First-principles data

low-density amorphous InGaZnO₄ (5.53 g/cm³), O atom (bonded to 2 In, 1 Ga and 1 Zn; 2.86 Å from the defect) at an O vacancy holding one H (charge +1; as H on metal; the missing O was bonded to 1 In, 1 Ga and 1 Zn; nearest metals Zn at 1.9 Å, In at 2.1 Å, Ga at 2.7 Å, Zn at 3.4 Å and Zn at 3.4 Å) / HSE06 on r2SCAN geometries (remark: such values missed their lab check; a learned potential made the glass; includes a lasting rearrangement of the glass) / ¹⁷O QCC (C_Q) -2.51 MHz
m-hafnium dioxide, bromine dopant on an oxygen site, O site surrounded by 3 Hf atoms averaging 2.08 Å away, m_tot(q = +4) = 1 μB, m_tot(q = +3) = 0 μB / DFT-r2SCAN (remark: it has rearranged away from the named sites; one charge is never the lowest (negative U); one charge would lose its carrier to a band; such energies were too low in their lab check) / vertical emission energy for radiative electron capture at charge state +4 4.18 eV
amorphous MgSiO3, reaction Si-O + H2O → Si-OH + H-O of one molecule with one Si-O bond, at one 1.55 Å bond picked for a low transition state, with the attacked Si bonded to 4 O, and the leaving O to 1 Si and 1 Mg at an angle of 151° to the bond / rev-vdW-DF2 on r2SCAN+rVV10 geometries (remark: not checked against measurements; a learned potential made the glass; other bonds change too; the search is unsure in glasses with a metal) / energy of the molecular precursor state relative to the gas-phase molecule plus the empty glass -0.39 eV
amorphous SiO2 with 4.1 OH per nm², reaction O-[C3H9Si]* + HfCp(NMe2)3 → O-Hf(C5H5)(NMe2)2* + [C3H9Si]NMe2 (HfCp(NMe2)3 = (cyclopentadienyl)tris(dimethylamido)hafnium) at a full inhibitor layer of (dimethylamino)trimethylsilane (bound by SiMe3(NMe2) + H* → SiC3H9* + C2H7N; 2.8 per nm²), less one molecule per cell,, 1.45 nm² cell, gas at 10 Pa / transition-state theory on rev-vdW-DF2//r2SCAN+rVV10 (remark: not checked against measurements; one patch of a glass that a learned potential made; the slab has a lower form; with estimated vibrations) / log10 of the net rate per site in s⁻¹ at 150 °C, for this reaction in the absence of competing ones -29.5 / log10 of the net rate per site in s⁻¹ at 250 °C, for this reaction in the absence of competing ones -24.6 / log10 of the net rate per site in s⁻¹ at 350 °C, for this reaction in the absence of competing ones -21.3